Calculated properties

When cubic Al1 Nb1 Pt1 (space group F4̄3m) (temperature: 300, bands: hse06, doping: 20) is calculated with Boltzmann transport at a constant relaxation time (r2SCAN's bands fitted to HSE06's, with spin-orbit coupling), the S (n-type, 10²⁰ cm⁻³, 300 K, constant τ) is -67 μV/K, the transport effective mass of electrons for n = 10²⁰ cm⁻³ at 300 K is 0.22 m0, the n-type Fermi surface complexity factor N_v*K* at 10²⁰ cm⁻³ and 300 K is 3.3, the (S²σ)_max for electron doping (CRTA, τ = 10 fs, T = 300 K) is 7.0 μW/(cm K²), the maximum n-type power factor along the best axis at 300 K (τ = 10 fs) is 7.0 μW/(cm K²) and the n-type PF_best/PF_worst at 300 K and the optimal doping for the best axis is 1.0.